First-principles data

formula  space group  case  functional  remark  result
an O vacancy in amorphous In-Ga-Zn oxide (In:Ga:Zn = 3:2:1)  -  174-atom sample no. 8  HISS  a learned potential made the glass; not checked against measurements  long-range migration barrier from the deepest site (charge +2) 1.72 eV
splitting of surface-bound SiH<sub>4</sub> into adsorbed SiH<sub>3</sub> and one hydrogen adatom on the silicon-terminated (111) face of NiSi<sub>2</sub> precovered with 13.0 nickel atoms per square nanometer  -  1.15 nm² cell  rev-vdW-DF2  this method missed its lab check on clean surfaces' barriers; it binds differently on the clean surface  energy of the transition state less that on the clean surface, both relative to the gas -2.05 eV
the reaction Ti(N(CH3)2)2Cl* → Ti(N(CH3)2)Cl* + N(CH3)2* on N/Ti-terminated TiN(100)  -  -  rev-vdW-DF2  this method missed its lab check  activation barrier from the adsorbed reactant 1.56 eV
amorphous oxide of In and Zn in the atomic ratio 1:2  -  In atom (bonded to 5 O; 3.26 Å from the defect) at an O vacancy (charge +2; the missing O was bonded to 1 In and 3 Zn; nearest metals Zn at 1.6 Å, Zn at 2.2 Å, Zn at 2.2 Å, In at 3.2 Å and In at 3.3 Å)  HSE06 on r²SCAN geometries  such values missed their lab check, which had only other elements; a learned potential made the glass; includes a lasting rearrangement of the glass  quadrupole coupling C_Q of ¹¹⁵In 324 MHz
bilayer of MoSiGeN4 (N-Si-N-Mo-N-Ge-N from the bottom) in AbBcBbA CaAbAaC stacking  -  sites lettered from the bottom, anions in capitals  LDA  not checked against measurements  energy relative to AbBcBbA BcCaCcB stacking -6.39 meV per unit cell; interlayer spacing between the facing atomic planes 2.887 Å; electrostatic potential step (vacuum above minus below) -1200.8 mV; interlayer shear mode of rigid layers 17.9 cm-1; interlayer breathing mode of rigid layers 26.7 cm-1
individual Nb atom on a free-standing 1H-MoTe<sub>2</sub> monolayer in which O occupies one Te site of the upper Te plane  -  where it lands from below  r²SCAN+rVV10  this method missed its lab check  height above the sheet's mid-plane -3.74 Å
amorphous oxide of Ga and Zn in the atomic ratio 1:2  -  O atom (neighbours Ga at 1.88 Å (which has 5 O), Zn at 1.97 Å (4 O), Zn at 1.98 Å (3 O), Zn at 1.98 Å (3 O); 2.61 Å from the defect) at an O vacancy (charge 0; the missing O was bonded to 1 Ga and 2 Zn; nearest metals Ga at 1.5 Å, Zn at 1.5 Å, Zn at 2.1 Å, Ga at 3.2 Å and Zn at 3.4 Å), 1 eV broadening, energy scale calibrated to ZnO's measured peak  r²SCAN with half a core hole  such values missed their lab check; a learned potential made the glass  onset of the O K-edge absorption (where the cross-section reaches 0.25 Mb) 531.62 eV; centroid of the O K-edge absorption (over 528 to 548 eV) 539.16 eV; peak energy of the O K-edge absorption (the only peak) 537.5 eV
wurtzite ZnO  P63mc  Si on Zn's site next to interstitial H, net spin 1 μB at charge +2 and 0 μB at charge +1  r2SCAN  one charge is never the lowest (negative U); the pair isn't bound at some charges; such barriers missed their lab check, and real ones can be far lower  classical capture barrier from the configuration-coordinate curves (electron capture at charge +2) 0.01 eV; classical capture barrier from the configuration-coordinate curves (hole capture at charge +1) 0.18 eV
bare Mo(110) surface  -  band of the torsion of CH3 bonded to three Mo (one mode per cell) at the reacting site after the step InMe3 → InMe2* + Me*, 1.1 nm² cell  r²SCAN+rVV10  such values missed their lab check in r2SCAN+rVV10; the product may have lower forms  harmonic wavenumber 488 cm-1; harmonic wavenumber with D in place of H 347 cm-1
SnF4(001)  -  reaction SnBr* + F* + HBr(g) → SnBr2* + HF(g) at a top Sn atom (originally bonded to 6 F), 1.65 nm² cell  rev-vdW-DF2//r²SCAN+rVV10  not checked against measurements; a state may be metastable  reaction energy of the ligand's uptake 0.48 eV
P42/nmc HfO<sub>2</sub> containing 6.25 cation% Al, 6.25 cation% Gd and compensating vacancies on 3.12% of O sites  -  stress-free, one quasi-random Hf28Al2Gd2O62 cell  HSE06 on r²SCAN+rVV10 geometries  the same calculation in r2SCAN+rVV10 missed its lab check; the polar phase is strongly distorted; the tetragonal cell is distorted, and is tetragonal only on average  energy relative to the polar Pca21 phase -45.9 meV per formula unit
Cu  Fm-3m  solute Ge on the (111) surface, unreconstructed, with the B step (close-packed, with a triangular microfacet), on the vicinal (332) surface with terraces 11.7 Å wide, one Ge per 7.6 Å of step, with Ge in place of a top-layer Cu atom at the step's foot  PBEsol  -  height above the unrelaxed step edge -1.95 Å; offset from the unrelaxed step edge towards the lower terrace 0.90 Å; shortest Ge-Cu distance 2.46 Å
corundum (Al<sub>2</sub>O<sub>3</sub>)  -  carbon-vacancy pair (C<sub>Al</sub>–V<sub>Al</sub>), charge +2, C1 but nearly C3 symmetry, local vibrational mode: the 2nd highest of 3  HSE06 at r²SCAN's lattice  its lab check passed, but had no case like this; the ground state's spin is unsure  harmonic wavenumber 1505 cm-1
vacancy-compensated La-doped Hf<sub>0.25</sub>Zr<sub>0.75</sub>O<sub>2</sub> (monoclinic, P21/c) with 12.5% La on cation sites and 3.12% vacancies on O sites  -  stress-free, one quasi-random Zr21Hf7La4O62 cell  LDA  not checked against measurements  shortest edge of the pseudocubic cell 5.160 Å; middle edge of the pseudocubic cell 5.212 Å; longest edge of the pseudocubic cell 5.287 Å
Ti(CH<sub>3</sub>)Cl<sub>3</sub> + SiF<sub>2</sub> → Ti(SiClF<sub>2</sub>)(CH<sub>3</sub>)Cl<sub>2</sub> (insertion, gas phase)  -  -  transition-state theory with Eckart tunneling on PBE0-D3(BJ)//ωB97X-D3(BJ)  the same calculation in ωB97M-V missed its lab check on rates; overstated, as the saddle lies below the reactants; may be far slower at low pressure  log10 of the rate constant in cm³ molecule⁻¹ s⁻¹ (100 °C, high-pressure limit) -13.1; log10 of the rate constant in cm³ molecule⁻¹ s⁻¹ (200 °C, high-pressure limit) -13.4; log10 of the rate constant in cm³ molecule⁻¹ s⁻¹ (300 °C, high-pressure limit) -13.6; log10 of the rate constant in cm³ molecule⁻¹ s⁻¹ (400 °C, high-pressure limit) -13.7
the reaction cyclo[CH2CH2CH2CH2CH2]* → cyclo[CH2CH2CH2CH2CH]* + H* on Sc/Si-terminated ScSi(010) (axes c < a < b)  -  -  rev-vdW-DF2  not checked against measurements  reaction energy (each species adsorbed separately) -0.09 eV
previously adsorbate-free (110) face of rutile-structure SnO<sub>2</sub> in which 2 fluorine atoms take the place of each of 2.3 oxygen atoms per nm²  -  1.29 nm² cell  r²SCAN+rVV10  sensitive to the slab's thickness  number of broken back bonds in the cell 0
B1 MgO  -  boron-titanium pair (B<sub>Mg</sub>–Ti<sub>Mg</sub>), charge +1, spin 1, about C1 symmetry, nucleus: O with 5 Mg at 2.05 to 2.13 Å and 1 Ti at 2.20 Å, 2.2 Å from the atom with the most spin  DD-PBE0 on HSE06 geometries  -  isotropic ¹⁷O hyperfine coupling a 0.96 MHz; axial ¹⁷O hyperfine coupling b (A∥ = a + 2b) 1.32 MHz; quadrupole coupling eQVzz/h of ¹⁷O -0.39 MHz; net spin on the atom (in its Voronoi cell) 0.045 electrons
reaction RhF6* → RhF5* + F* on Si-terminated MnP-type RhSi(011) (axes b < a < c) precovered with 10.1 F per nm²  -  1.58 nm² cell  rev-vdW-DF2  this method missed its lab check on clean surfaces' barriers; the surface itself rearranges; it may split as it lands; the layer has a lower arrangement that the search missed; the saddle has no imaginary mode on a rigid slab; a structure isn't fully relaxed; the layer rearranges into a higher form than its reference, and a lower one may exist; may include a further rebuilding of the surface  activation barrier from the adsorbed reactant 0.35 eV
Si-terminated ZrSi<sub>2</sub>(021) with subsurface interstitial N  -  axes c < a < b, 1.6 N atoms/nm², most stable site up to 2.58 Å deep  rev-vdW-DF2  a host atom moved far off its site  distance from N to the nearest Zr 2.43 Å
decomposition of surface-bound Ir(CH<sub>2</sub>CHCH<sub>2</sub>)(CO)<sub>3</sub> to surface-bound Ir(CH<sub>2</sub>CHCH)(CO)<sub>3</sub> and H on Ir(211) with 7.7 coadsorbed NH per nm²  -  1.82 nm² cell  r²SCAN+rVV10//rev-vdW-DF2  the same calculation in rev-vdW-DF2 missed its lab check on clean surfaces' barriers; an adsorbed state may be short-lived; it may split as it lands; the barrier may be far too high, as the path may not begin at the reactant's lowest pose; the barrier may be far too high, as the top wasn't joined to the reactant; no saddle, as the path falls straight to the products; further bonds break past the saddle  energy of the proposed path's top above the adsorbed reactant 1.08 eV
the aqueous cleavage of the Si-Si bond of Si(SiH3)(OH)2-SiH3 (a cluster model of silicon) by F⁻  -  1 further explicit water, etchant at 1 mol/L, associative path  DLPNO-CCSD(T)/CBS//B3LYP-D4 plus ωB97M-V/SMD solvation  this method missed its lab check; with so few waters the separated reactants lie too high, so the etchant seems too reactive  Gibbs energy of the product complex relative to the separated reactants (25 °C) -119.2 kJ/mol
PtAl<sub>2</sub>  Fm-3m, cubic  randomly distributed substitutional Al on Pt sites, 5.8 per 100 lattice sites, or 17% of the Pt sites  r²SCAN on PBEsol geometries  -  density of states at the Fermi level 0.35 states/(eV atom)
the reaction Rh(acac)3* → Rh(CH3C(O)CHC(CH2)O)(acac)2* + H* on Rh(211) precovered with 5.6 CO per nm²  -  1.78 nm² cell, acac: acetylacetonate  RPBE//rev-vdW-DF2  the reactant is unbound in this method, so this means little  activation barrier from the adsorbed reactant 0.49 eV
HfZrO4  Pc  interstitial O, net spin 0 μB at charge +2 and 1 μB at charge +1, in a metastable form at charge +1  HISS  one charge is never the lowest (negative U); this method missed its lab check  transition level above valence band (+2/+1) 2.12 eV; transition level below conduction band (+2/+1) 4.38 eV
amorphous oxide of In and Ga in the atomic ratio 1:1  -  Ga atom (bonded to 4 O; 3.10 Å from the defect) at an O vacancy with one H 3.7 Å away (charge -1; as H on metal; the missing O was bonded to 1 In and 2 Ga; the metals nearest to the vacant site are In at 1.5 Å, In at 2.0 Å, In at 2.4 Å, In at 3.3 Å and Ga at 3.3 Å)  LAK on r²SCAN geometries  such values missed their lab check; a learned potential made the glass; it may ionize in a larger cell; metals trap two of the electrons, and in HSE06 such forms are almost never as stable as charge +1  quadrupole coupling C_Q of ⁷¹Ga -8.7 MHz
the reaction Al(iPr-amd)Cl2* → AlCl2* + iPr-amd* on Al-terminated NiAl(100)  -  iPr-amd: N,N'-diisopropylacetamidinate  RPBE//rev-vdW-DF2  the barrier may be far too high, as the path may not begin at the reactant's lowest pose  activation barrier from the adsorbed reactant 0.15 eV; energy of the transition state relative to the gas-phase reactant 0.04 eV
cubic GaAs  -  gallium-silicon pair (Ga<sub>As</sub>–Si<sub>As</sub>), charge +1, spin 1, about Cs symmetry, nucleus: Ga with 3 As at 2.43 to 2.46 Å and 1 Ga at 2.58 Å, 2.58 Å from the atom with the most spin  DD-PBE0 on HSE06 geometries  the ground state is unsure; the isotropic part lacks core polarization  isotropic ⁶⁹Ga hyperfine coupling a 48.3 MHz; axial ⁶⁹Ga hyperfine coupling b (A∥ = a + 2b) 20.0 MHz
W(CO)<sub>5</sub>* dissociation into W(CO)<sub>4</sub>* and CO* on W(110)  -  -  harmonic transition-state theory on optB88-vdW//rev-vdW-DF2  the same calculation in rev-vdW-DF2 missed its lab check on barriers; a ligand is bound by another atom than usual; the barrier may be too low, as DFT didn't follow the whole path  log10 of the backward rate constant in s⁻¹ (300 °C, per site at unit coverages) 8.4
bare Au(111)  -  ordered monolayer of the sulfonic acid C8H18O3S (R-SO3H → RSO3* + ½ H2, R = octyl), 3.43 molecules per nm², 1 per cell  r²SCAN+rVV10 on rev-vdW-DF2 geometries  this kind of calculation missed its lab check; such changes were mostly too negative; without the herringbone reconstruction  change in work function on coating 0.82 eV
gaseous Cu(acac)(CO)  -  name: (acetylacetonato)(carbonyl)copper  G0W0@ωB97X-D3(BJ)//ωB97X-D3(BJ)  not checked against measurements  binding energy of occupied level 19 (counted from the highest, with levels of like energy grouped) 16.9 eV; binding energy of occupied level 20 (counted from the highest, with levels of like energy grouped) 17.5 eV; binding energy of occupied level 21 (counted from the highest, with levels of like energy grouped) 19.0 eV; binding energy of occupied level 22 (counted from the highest, with levels of like energy grouped) 19.9 eV; binding energy of occupied level 23 (counted from the highest, with levels of like energy grouped) 22.4 eV; binding energy of occupied level 24 (counted from the highest, with levels of like energy grouped) 23.7 eV
Ni  Fm-3m, cubic  unsupported (111) film with a thickness of 1.4 nm, made, 7 atomic layers  RPBE on rescaled PBEsol geometries  -  density of states at the Fermi level 1.81 states/(eV atom)